Computed values

reaction H2O + Si(OH)3(SnH3) → Si(OH)4 + SnH4 in aqueous solution, solutes in molecular (undissociated) form, 1 M in pure water, implicit solvation only
functional: LC-ωPBE-D3(BJ)/SMD//B3LYP-D4
remark: checked against only a few measurements
ΔG of reaction (25 °C): -100.3 kJ mol⁻¹

reaction HF + Si(OH)3(SiH2OH) → SiH3(OH) + SiF(OH)3 in aqueous solution, solutes in molecular (undissociated) form, 1 M in pure water, implicit solvation only
functional: PBE0-D3(BJ)/SMD//B3LYP-D4
remark: checked against only a few measurements; the continuum hydrates HF too weakly
ΔG of reaction (25 °C): -152.3 kJ mol⁻¹

reaction HF + Zr(OH)3(NHZrF3) → ZrF4 + Zr(OH)3(NH2) in aqueous solution, solutes in molecular (undissociated) form, 1 M in pure water, implicit solvation only
functional: r²SCAN-D4/SMD//B3LYP-D4
remark: checked against only a few measurements; the continuum hydrates HF too weakly
ΔG of reaction (25 °C): -111.2 kJ mol⁻¹

reaction H2O2 + GeH2(OH)(SiH3) → H2O + GeH2(OOH)(SiH3) in aqueous solution, solutes in molecular (undissociated) form, 1 M in pure water, implicit solvation only
functional: PBE0-D3(BJ)/SMD//B3LYP-D4
remark: checked against only a few measurements
ΔG of reaction (25 °C): 7.1 kJ mol⁻¹

aqueous reaction H3PO4 + [Si(O)(OH)2(OSiH3)]⁻ → [Si(O)(OH)2(OP(O)(OH)2)]⁻ + SiH3(OH), solutes in molecular (undissociated) form, 1 M in pure water, implicit solvation only
functional: r²SCAN-D4/SMD//B3LYP-D4
remark: checked against only a few measurements
ΔG of reaction (25 °C): -73.1 kJ mol⁻¹

aqueous reaction H3PO4 + Hf(OH)3(NHHf(OH)3) → P(O)(OH)2(OHf(OH)3) + Hf(OH)3(NH2), solutes in molecular (undissociated) form, 1 M in pure water, implicit solvation only
functional: PBE0-D3(BJ)/SMD//B3LYP-D4
remark: checked against only a few measurements
ΔG of reaction (25 °C): -81.0 kJ mol⁻¹

the aqueous reaction SiF3(SiH3) + H2O2 → SiF3(OSiH3) + H2O, undissociated molecules at 1 mol/L in pure water, no explicit solvent
functional: LC-ωPBE-D3(BJ)/SMD//B3LYP-D4
remark: checked against only a few measurements
ΔG of reaction (25 °C): -523.2 kJ mol⁻¹

solution-phase reaction HBr + Ga(OH)2(NHGa(OH)2(H2O))(H2O) → Ga(OH)2(NH2)(H2O) + GaBr(OH)2(H2O) (H2O solvent), solutes in molecular (undissociated) form, 1 M in pure water, implicit solvation only
functional: LC-ωPBE-D3(BJ)/SMD//B3LYP-D4
remark: checked against only a few measurements
ΔG of reaction (25 °C): -81.8 kJ mol⁻¹

reaction CH3C(O)OOH + SiH2(OH)(SiH2PH2) → CH3COOH + SiH2(OH)(OSiH2PH2) in aqueous solution, solutes in molecular (undissociated) form, 1 M in pure water, implicit solvation only
functional: PBE0-D3(BJ)/SMD//B3LYP-D4
remark: checked against only a few measurements
ΔG of reaction (25 °C): -508.9 kJ mol⁻¹

formation of [Si(O)F(OH)2]⁻ and SiH3(OH) from [Si(O)(OH)2(OSiH3)]⁻ and HF in aqueous solution, solutes in molecular (undissociated) form, 1 M in pure water, implicit solvation only
functional: PBE0-D3(BJ)/SMD//B3LYP-D4
remark: checked against only a few measurements; the continuum hydrates HF too weakly; continuum solvation is poor at so high a charge
ΔG of reaction (25 °C): -41.9 kJ mol⁻¹

aqueous-phase reaction of Ge(OH)3(OGe(OH)3) with H2O to give two molecules of Ge(OH)4, solutes in molecular (undissociated) form, 1 M in pure water, implicit solvation only
functional: ωB97M-V/SMD//B3LYP-D4
remark: checked against only a few measurements
ΔG of reaction (25 °C): -7.4 kJ mol⁻¹
E_el(products) − E_el(reactants): 12.1 kJ mol⁻¹

reaction CH3C(O)OOH + SiHF2(SiH3) → CH3COOH + SiHF2(OSiH3) in aqueous solution, solutes in molecular (undissociated) form, 1 M in pure water, implicit solvation only
functional: LC-ωPBE-D3(BJ)/SMD//B3LYP-D4
remark: checked against only a few measurements
ΔG of reaction (25 °C): -544.7 kJ mol⁻¹

reaction CH3C(O)OOH + Si(OH)3(SiH2OH) → CH3COOH + Si(OH)3(OSiH2OH) in aqueous solution, solutes in molecular (undissociated) form, 1 M in pure water, implicit solvation only
functional: r²SCAN-D4/SMD//B3LYP-D4
remark: checked against only a few measurements
ΔG of reaction (25 °C): -567.7 kJ mol⁻¹

reaction CH3C(O)OOH + Si(CH3)(OSiH3)3 → CH3COOH + Si(OCH3)(OSiH3)3 in aqueous solution, solutes in molecular (undissociated) form, 1 M in pure water, implicit solvation only
functional: LC-ωPBE-D3(BJ)/SMD//B3LYP-D4
remark: checked against only a few measurements
ΔG of reaction (25 °C): -325.9 kJ mol⁻¹

reaction HOCl + SiH(SiH3)3 → HCl + Si(OH)(SiH3)3 in aqueous solution, solutes in molecular (undissociated) form, 1 M in pure water, implicit solvation only
functional: ωB97M-V/SMD//B3LYP-D4
remark: checked against only a few measurements
ΔG of reaction (25 °C): -306.9 kJ mol⁻¹
E_el(products) − E_el(reactants): -312.9 kJ mol⁻¹

reaction HF + InCl2(SbH2)(H2O) → InFCl2(H2O) + SbH3 in aqueous solution, solutes in molecular (undissociated) form, 1 M in pure water, implicit solvation only
functional: ωB97M-V/SMD//B3LYP-D4
remark: checked against only a few measurements; the continuum hydrates HF too weakly
ΔG of reaction (25 °C): 29.6 kJ mol⁻¹
E_el(products) − E_el(reactants): 43.3 kJ mol⁻¹

reaction H2O + Te(GeH3)(GeH2OH) → TeH(GeH3) + GeH2(OH)2 in aqueous solution, solutes in molecular (undissociated) form, 1 M in pure water, implicit solvation only
functional: ωB97M-V/SMD//B3LYP-D4
remark: checked against only a few measurements
ΔG of reaction (25 °C): 16.5 kJ mol⁻¹
E_el(products) − E_el(reactants): 40.4 kJ mol⁻¹

the aqueous reaction HF + SiH3(GeH3) → GeH2F(SiH3) + H2, undissociated molecules at 1 mol/L in pure water, no explicit solvent
functional: DLPNO-CCSD(T)/CBS//B3LYP-D4 plus ωB97M-V/SMD solvation
remark: checked against only a few measurements; the continuum hydrates HF too weakly
ΔG of reaction (25 °C): -17.2 kJ mol⁻¹

aqueous reaction H3PO4 + Hf(OH)3(OAl(OH)2(H2O)) → P(O)(OH)2(OHf(OH)3) + Al(OH)3(H2O), solutes in molecular (undissociated) form, 1 M in pure water, implicit solvation only
functional: LC-ωPBE-D3(BJ)/SMD//B3LYP-D4
remark: checked against only a few measurements
ΔG of reaction (25 °C): -14.5 kJ mol⁻¹

the aqueous reaction H6F2O4Si4 (SMILES F[Si]1(F)O[SiH2]O[SiH2]O[SiH2]O1) + H2O → SiF2(OH)(OSiH2OSiH2OSiH2OH), undissociated molecules at 1 mol/L in pure water, no explicit solvent
functional: ωB97M-V/SMD//B3LYP-D4
remark: checked against only a few measurements
ΔG of reaction (25 °C): 27.1 kJ mol⁻¹
E_el(products) − E_el(reactants): -6.6 kJ mol⁻¹

H3PO4 + Si(OH)(SiH3)3 → H2O + Si(SiH3)3(OP(O)(OH)2) in aqueous solution, solutes in molecular (undissociated) form, 1 M in pure water, implicit solvation only
functional: LC-ωPBE-D3(BJ)/SMD//B3LYP-D4
remark: checked against only a few measurements
ΔG of reaction (25 °C): -4.1 kJ mol⁻¹

reaction Si(CH3)3(NHSiH3) + H2O → Si(OH)(CH3)3 + SiH3(NH2) in aqueous solution, solutes in molecular (undissociated) form, 1 M in pure water, implicit solvation only
functional: PBE0-D3(BJ)/SMD//B3LYP-D4
remark: checked against only a few measurements
ΔG of reaction (25 °C): -35.5 kJ mol⁻¹

the aqueous reaction Si(OH)2(OSiH3)(C(CH3)3) + HF → SiF(OH)2(C(CH3)3) + SiH3(OH), undissociated molecules at 1 mol/L in pure water, no explicit solvent
functional: r²SCAN-D4/SMD//B3LYP-D4
remark: checked against only a few measurements; the continuum hydrates HF too weakly
ΔG of reaction (25 °C): -37.5 kJ mol⁻¹

aq. reaction forming Mo(O)2Br(OH) plus Mo(O)2(OH)2 from HBr plus Mo(O)2(OH)(OMo(O)2(OH)), solutes in molecular (undissociated) form, 1 M in pure water, implicit solvation only
functional: DLPNO-CCSD(T)/CBS//B3LYP-D4 plus ωB97M-V/SMD solvation
remark: checked against only a few measurements
ΔG of reaction (25 °C): -13.6 kJ mol⁻¹